t-HfO₂ (001) slab in vacuum (P42/nmc, 6 cation layers), Miller indices referred to a 3.6 × 3.6 × 5.2 Å cell, 1 NH₃ adsorbed per 25 Å² surface cell on each side / r²SCAN+rVV10 (remark: not checked against measurements; the film left that phase as it relaxed, and what it became depends on the search) / average metal–NH₃ bond length of surface μ_1-NH₃: 2.34 Å / average Bader charge of surface NH₃ bonded to 1 cation: 0.06 e